Calculated properties

According to DFT (r2SCAN), the (0001) face of V₃S₄ [P6₃/m, No. 176] (6.4-Å-thick slab) has a density of states N(E) averaged over approximately EF ± 0.2 eV of 0.680 states/eV per atom.
At the DFT (PBEsol) level, the (010) face of VTi₂CN₂ [Immm, No. 71] (8.3-Å-thick slab) shows a density of states N(E) averaged over approximately EF ± 0.2 eV of 0.382 states/eV per atom.
At the DFT (r2SCAN) level, the (010) face of NbTiO₄ [Cmmm, No. 65] (10.0-Å-thick slab) shows a density of states N(E) averaged over approximately EF ± 0.2 eV of 0.595 states/eV per atom.
According to DFT (PBEsol), L11 NiCu [R-3m] (remark: doubtful) has a density of states N(E) averaged over approximately EF ± 0.2 eV of 0.838 states/eV per atom and a spin polarization ratio near the Fermi energy of -21.16 %.
At the DFT (r2SCAN) level, a free-standing 2D crystal of Pb₃Si₂C₃ [P3m1, No. 156] (1L) shows a density of states N(E) averaged over approximately EF ± 0.2 eV of 0.200 states/eV per atom.
At the rev-vdW-DF2 level, a free-standing 2D crystal of SnNbSe₂Te₂ [P2/m, No. 10] (number of layers: 2) shows a density of states N(E) averaged over approximately EF ± 0.2 eV of 0.390 states/eV per atom.
At the PBE+D3(BJ) level, the (111) face of Ag (9.6-Å-thick slab) shows a density of states N(E) averaged over approximately EF ± 0.2 eV of 0.304 states/eV per atom.
According to DFT (r2SCAN), the (100) face of Cu₅Ni₂ [C2/m, No. 12] (8.2-Å-thick slab) has a density of states N(E) averaged over approximately EF ± 0.2 eV of 0.629 states/eV per atom.
According to DFT (PBEsol), the (010) face of BiSn₃Ni₃ [Cm, No. 8] (4.1-Å-thick slab) has a density of states N(E) averaged over approximately EF ± 0.2 eV of 0.697 states/eV per atom.
According to DFT (PBE), the (111) face of Fe₃Ge [Pm-3m, No. 221] (4.1-Å-thick slab) has a density of states N(E) averaged over approximately EF ± 0.2 eV of 1.031 states/eV per atom, a spin polarization ratio near the Fermi energy of -51.82 % and a highest spin moment of any atom of 2.306 Bohr magnetons.
According to DFT (LDA), a free-standing 2D crystal of SnNbS₃Se [Cm, No. 8] (number of layers: 2) has a density of states N(E) averaged over approximately EF ± 0.2 eV of 0.205 states/eV per atom.
According to DFT (PBEsol), the (110) face of Bi₂Sn₂Ni₃ [C2/m, No. 12] (3.9-Å-thick slab) has a density of states N(E) averaged over approximately EF ± 0.2 eV of 0.688 states/eV per atom.